Compound, Symmetry, System, Functional, Remark, Result, measured
BaZnI4, P21/c, -, DFT-r2SCAN, -, calculated VBM–CBM gap 3.50 eV, -
Sr2InIrO6, "C2/m, no. 12", -, DFT-r2SCAN, -, bulk modulus 158 GPa, -
Nb9Ge2Sb, "P-3c1, no. 165", (12-32) surface, DFT-r2SCAN, -, surface energy γ 2.02 J m⁻², -
K4Hf2(O2)F10, "C2/m, no. 12", -, r2SCAN0, -, formation enthalpy -3.46 eV per atom, -
TaNb2N4, "I4/mmm, no. 139", -, DFT-PBEsol, -, magnetization M 0.00 μB/atom, -
SbTe4, "C2/m, no. 12", (112) surface, r2SCAN+rVV10, -, surface energy γ 0.32 J m⁻², -
BaOs2Si2, "Pnma, no. 62", -, DFT-r2SCAN, -, calculated VBM–CBM gap 0.00 eV, -
Y3NbO7, "C222_1, no. 20", (011) surface, DFT-r2SCAN, -, ionization potential (IP) 6.41 eV, -
Ir5Al3, "P4/mmm, no. 123", -, DFT-r2SCAN, -, modulus of rigidity (G) 114 GPa; E 301 GPa, -
GaAl2N3, "P6_3mc, no. 186", -, DFT-HSE06, -, formation enthalpy -1.19 eV per atom, -
ZnSb, "P6_3/mmc, no. 194", -, r2SCAN+rVV10, -, crystallographic density Dx 5.63 g/cm^3; formation energy ΔEcp relative to the most competing phases 109 meV per atom; atomization energy per atom 2.19 eV per atom; D(EF) 0.22 per eV per atom, ZnSb (Pbca): density 6.383 g/cm³
Sr2Ge, "Fm-3m, no. 225", "temperature: 600, bands: hse06, carriers: electrons, doping: 19", phonons at Γ and the response to a field (r2SCAN), -, static relative permittivity supplied to AMSET 16.2; effective phonon energy for polar optical scattering 20 meV, -
PdPS, "Pbcn, no. 60", -, r2SCAN+rVV10, -, modulus of rigidity (G) 33 GPa; E 85 GPa, -
Li2Ca5Si4S8, "P-3m1, no. 164", -, "r2SCAN+rVV10 with independent particles and HSE06's gap, where absorption reaches 1 per μm", -, photon energy at α = 1 × 10⁴ cm⁻¹ 1.66 eV, -
LaAgO2, "R-3m, no. 166", -, DFT-r2SCAN, -, formation enthalpy -2.37 eV per atom, -
tetragonal Mo5Si3, I4/mcm, -, isotropic Eliashberg theory in PBEsol, -, isotropic Eliashberg Tc 1.6 K, -
CrSiP2ON5, Cm, -, DFT-r2SCAN, -, bulk modulus 261 GPa, -
Sc8MgRu12Sn3, "I4/mmm, no. 139", (105) surface, DFT-r2SCAN, -, surface energy γ 2.09 J m⁻², -
La2NdGa3Al2O12, "I4_1/acd, no. 142", (100) surface, DFT-r2SCAN, may be polar, surface energy γ 1.50 J m⁻², -
K3OsN3, "P6_3/m, no. 176", -, DFT-r2SCAN, -, volume per atom 23.0 Å3/atom, -
Hf2BeGeTe, "P-6m2, no. 187", -, r2SCAN+rVV10, -, formation enthalpy -0.71 eV per atom, -
GeNbTe3, "P3m1, no. 156", -, r2SCAN+D4, -, volume per atom 28.2 Å3/atom, -
CoRu3Sb9Te3, "R-3, no. 148", -, DFT-r2SCAN, -, "a-axis lattice thermal conductivity at 300 K (r2SCAN, phonon BTE) 9.80 W/m-K; κ_lat,b (300 K, BTE, r2SCAN) 9.80 W/m-K; lattice thermal conductivity κL in the c direction at 300 K from the phonon BTE with the r2SCAN functional 10.52 W/m-K; mean free path above which phonons carry half of the heat at 300 K (Boltzmann transport, r²SCAN) 195.8 nm; directionally averaged lattice thermal conductivity κl at 300 K for a monoisotopic composition (Peierls–Boltzmann equation, r2SCAN) 10.21 W/m-K; relative weight of four-phonon processes in the scattering of heat-conducting phonons at 300 K (r2SCAN Boltzmann transport) 2.6 %", -
K6NaCaSc(CN2)6, "P2/m, no. 10", -, Boltzmann equation in the hybrid HSE06, -, "proportion of lattice thermal conductivity due to interband phonon tunnelling at 300 K (Boltzmann transport, HSE06) 40.20 %; highest-to-lowest directional ratio of lattice thermal conductivity κl at 300 K obtained by solving the BTE with HSE06 1.50; smallest principal value of the HSE06 BTE lattice thermal conductivity tensor at 300 K 0.97 W/m-K; phonon ⟨Γ/ω⟩ at 300 K (HSE06, BTE) 5.62 %; Tr(κph)/3 at 300 K at the HSE06 level 1.19 W/m-K", -